{"compound": "FeOCl", "space_group": "Pmmn", "method": "r²SCAN+U+rVV10", "highest magnetic moment on any atom [Bohr magnetons]": 3.89, "net magnetization [T]": 0.00, "ferromagnetic stabilization energy relative to the lowest competing magnetic order [meV per magnetic atom]": -112}
{"compound": "TiVGaN", "space_group": "P-3m1", "method": "r2SCAN meta-GGA", "mean atomic volume [Å3/atom]": 12}